{"formula": "CaSn2O4", "sg": "Imma", "xc": "r2SCAN", "mean longitudinal polar phonon [meV]": 54}
{"formula": "Ca2Ti3O8", "sg": "No. 12", "xc": "r2SCAN", "mean longitudinal polar phonon [meV]": 76}
{"formula": "SrZrN2", "sg": "No. 129", "xc": "r2SCAN", "mean longitudinal polar phonon [meV]": 49}
{"formula": "RbSm2CuSe4", "sg": "No. 63", "xc": "r2SCAN+rVV10 and r2SCAN", "mean longitudinal polar phonon [meV]": 22}
{"formula": "ordered Mg0.5Cd0.5O", "sg": "No. 160", "xc": "r2SCAN", "mean longitudinal polar phonon [meV]": 68}
{"formula": "SrHfN2", "sg": "No. 129", "xc": "r2SCAN", "mean longitudinal polar phonon [meV]": 49}
{"formula": "YAg3Te3", "sg": "R-3", "xc": "r2SCAN+rVV10 and r2SCAN", "mean longitudinal polar phonon [meV]": 19}
{"formula": "SrLaCuTe3", "sg": "Cmcm", "xc": "r2SCAN+rVV10 and r2SCAN", "mean longitudinal polar phonon [meV]": 18}
{"formula": "Sr2GaAlS5", "sg": "No. 36", "xc": "r2SCAN", "mean longitudinal polar phonon [meV]": 32}
{"formula": "AgZn2InS4", "sg": "I-42m", "xc": "r2SCAN", "mean longitudinal polar phonon [meV]": 38}
{"formula": "Na4SnS4", "sg": "P-421c", "xc": "r2SCAN", "mean longitudinal polar phonon [meV]": 32}
{"formula": "MgInGaSe4", "sg": "No. 82", "xc": "r2SCAN+rVV10 and r2SCAN", "mean longitudinal polar phonon [meV]": 30}
{"formula": "Na2AgAs", "sg": "Cmcm", "xc": "r2SCAN", "mean longitudinal polar phonon [meV]": 21}
{"formula": "Ca6ZrSe8", "sg": "No. 225", "xc": "r2SCAN+rVV10 and r2SCAN", "mean longitudinal polar phonon [meV]": 32}
{"formula": "Li6MoN4", "sg": "No. 137", "xc": "r2SCAN", "mean longitudinal polar phonon [meV]": 85}
{"formula": "orthorhombic silicon phosphide", "xc": "r2SCAN+rVV10 and r2SCAN", "mean longitudinal polar phonon [meV]": 53}
{"formula": "Sn2P2Se6", "sg": "Pc", "xc": "r2SCAN+rVV10 and r2SCAN", "mean longitudinal polar phonon [meV]": 15}
{"formula": "TiOF2", "sg": "C2221", "xc": "r2SCAN+rVV10 and r2SCAN", "mean longitudinal polar phonon [meV]": 84}
{"formula": "BaGe2As2", "sg": "No. 105", "xc": "r2SCAN+rVV10 and r2SCAN", "mean longitudinal polar phonon [meV]": 17}
{"formula": "HfS2", "sg": "P21/m", "xc": "r2SCAN", "mean longitudinal polar phonon [meV]": 39}
{"formula": "In2MoO6", "sg": "No. 136", "xc": "r2SCAN", "mean longitudinal polar phonon [meV]": 76}
{"formula": "ScNbIr2Sb2", "sg": "No. 31", "xc": "r2SCAN", "mean longitudinal polar phonon [meV]": 28}
{"formula": "tetradymite-type Bi2TeSe2", "xc": "r2SCAN+rVV10 and r2SCAN", "mean longitudinal polar phonon [meV]": 17}
{"formula": "Sr2WN3", "sg": "No. 2", "xc": "r2SCAN", "mean longitudinal polar phonon [meV]": 37}
{"formula": "half-Heusler NbRuSb", "xc": "r2SCAN", "mean longitudinal polar phonon [meV]": 36}
{"formula": "α-iron tetraphosphide", "xc": "r2SCAN", "mean longitudinal polar phonon [meV]": 46}
{"formula": "RhSi3P2", "sg": "No. 1", "xc": "r2SCAN", "mean longitudinal polar phonon [meV]": 40}
{"formula": "YPSe2S2", "sg": "No. 2", "xc": "r2SCAN+rVV10 and r2SCAN", "mean longitudinal polar phonon [meV]": 31}
{"formula": "stannite Cu2BeSnS4", "xc": "r2SCAN", "mean longitudinal polar phonon [meV]": 42}
{"formula": "rhodium(III) bromide", "sg": "No. 12", "xc": "r2SCAN+rVV10 and r2SCAN", "mean longitudinal polar phonon [meV]": 21}
{"formula": "ordered In0.5Al0.5N", "sg": "No. 26", "xc": "r2SCAN", "mean longitudinal polar phonon [meV]": 85}
{"formula": "SiP2S6", "sg": "No. 146", "xc": "r2SCAN+rVV10 and r2SCAN", "mean longitudinal polar phonon [meV]": 42}